Q: What does r²SCAN give for an O atom (bonded to 3 In; 3.20 Å from the defect) at interstitial H (charge -1; as H on metal; nearest metals In at 1.8 Å, In at 2.3 Å, Zn at 2.4 Å, Zn at 3.0 Å and Zn at 3.1 Å) in amorphous In-Ga-Zn oxide (In:Ga:Zn = 2:1:1) (remark: not checked against measurements; a learned potential made the glass; usually not the lowest form at this charge; without the cell's charged background, about 0.2 eV higher per unit of positive charge; with the core hole its sign may differ)?
A: The initial-state O 1s binding-energy shift (relative to its element's mean in the defect-free film) is -0.45 eV and the initial-state O 1s binding-energy shift (relative to the same atom without the defect) is 0.01 eV.

Task: estimate the LAK result for hexagonal Rh5Y (space group #191) (crystal structure from r2SCAN).
Answer: mean Fermi velocity 4.52 ×10⁵ m/s

Q: What does B3LYP-D4/C-PCM with no outer waters give for [Au(C3H4N2)(H2O)]+ (solvent: water) (linear, singlet, ligand bound by 1 ring N, protonated at ring N; ligand, in any protonation state: imidazole)?
A: The highest harmonic wavenumber is 3779 cm-1.

Task: estimate the r2SCAN+rVV10 result for SiHMe3 adsorbed on α-cristobalite SiO2(101) with 2.4 OSiMe3 and 2.4 OH per nm² (coverage 0.61 per nm², intact) (remark: distant slab atoms move, so it may depend on the cell's size; one of several forms of this termination).
Answer: net Bader charge on the adsorbate 0.00 e and vacuum level shift on adsorption 0.07 eV

Q: What does LDA on r2SCAN+rVV10 geometries give for a short-circuited Mo(110)/Hf0.5Zr0.5O2(001)/Mo(110) capacitor with a polar Pca2_1 film (thickness 8 cation layers, ordered alloy, bcc-Mo strained to the film's in-plane lattice, single domain, abrupt interfaces, cubic fluorite as the polarization reference, top interface enriched by 1/6 O per outermost cation, polarization pointing up) (remark: the same calculation in HSE06 missed its lab check)?
A: The electron barrier (interface that the polarization points away from) is 1.35 eV, the electron barrier (interface that the polarization points toward) is 1.25 eV, the hole barrier (interface that the polarization points away from) is 2.65 eV and the hole barrier (interface that the polarization points toward) is 2.74 eV.

Task: estimate the scalar-relativistic LDA result for an isolated pair of neutral S and Sc atoms (lowest electronic state found, relative to the separate atoms) (remark: not checked against measurements).
Answer: interaction energy (1 Å apart) 71.36 eV, interaction energy (1.1 Å apart) 44.21 eV, interaction energy (1.2 Å apart) 28.08 eV, interaction energy (1.3 Å apart) 17.12 eV, interaction energy (1.4 Å apart) 9.378 eV and interaction energy (1.5 Å apart) 3.639 eV

Task: estimate the r2SCAN+rVV10//rev-vdW-DF2 result for PO* + * → O* + P* on Al-terminated Al3Ti(110), with * a surface site (remark: not checked against measurements).
Answer: reaction energy (each species adsorbed separately) -1.80 eV

Q: What does r2SCAN+rVV10 give for α-PbO2-like TiO2 with 2 Ti → Lu and 1 O vacancy per 8-formula-unit cell (lowest in energy of the arrangements tried, cell shape and volume relaxed) (remark: this method missed its lab check; the α-PbO2-type cell is probably only metastable; the α-PbO2-type cell is partly reconstructed; these methods wrongly put other TiO2 phases below rutile; the α-PbO2-type cell's phonons weren't tested)?
A: The energy relative to the rutile phase is -72.4 meV per formula unit.